Crystal & Space group & Case & Method & Remark & Result \\
\hline
α-quartz GeO2 & P3121 & vacancy of Ge next to a vacancy of O, charge -2, atom: Ge with 5 O at 1.81 to 1.93 Å, 2.2 Å from the defect & PBEsol ΔSCF on r2SCAN geometries & such values missed their lab check; an unsure alignment & EB(Ge 2p) − EB(Ge 2p, perfect crystal) -1.09 eV \\
F-terminated Si(110) (one F per surface Si atom) & - & etch step (*Si)(*SiF)2SiF + H2O(g) → (*Si)(*SiF)2Si(OH) + HF(g) (H2O replacing F), 1.25 nm² surface cell & transition-state theory on HSE06-D3(BJ)//r2SCAN+rVV10 & r2SCAN+rVV10 missed its lab check on barriers & base-10 logarithm of the reaction rate in s⁻¹ per unoccupied site, starting from the gaseous reactant at 1 Torr and 25 °C -13.3; base-10 logarithm of the reaction rate in s⁻¹ per unoccupied site, starting from the gaseous reactant at 1 Torr and 250 °C -6.9; base-10 logarithm of the reaction rate in s⁻¹ per unoccupied site, starting from the gaseous reactant at 1 Torr and 600 °C -3.4; log10(k/s⁻¹) for barrier crossing from the adsorbed state at 25 °C -8.0; log10(k/s⁻¹) for barrier crossing from the adsorbed state at 250 °C 0.2; log10(k/s⁻¹) for barrier crossing from the adsorbed state at 600 °C 4.4 \\
non-crystalline In-Ga oxide of metal composition In:Ga = 3:1 & - & O atom (bonded to 2 In and 1 Ga at 1.78 to 2.18 Å), non-defective cell, melt-quench realization 6 & HSE06 on r2SCAN geometries & such values missed their lab check; a learned potential made the glass & C_Q (e²qQ/h) of ¹⁷O 6.15 MHz \\
amorphous In-Ga-Zn oxide (In:Ga:Zn = 2:1:2) & - & In atom (bonded to 5 O; to 6 O without the defect; 3.53 Å from the defect) at interstitial H (charge +1; as a hydroxyl; nearest metals Zn at 2.5 Å, In at 2.7 Å, Zn at 2.7 Å, In at 2.8 Å and In at 3.5 Å) & HSE06 on r2SCAN geometries & such values missed their lab check, which had only other elements; a learned potential made the glass; includes a lasting rearrangement of the glass; the sign means little, as η is near 1 & ¹¹⁵In C_Q 357 MHz \\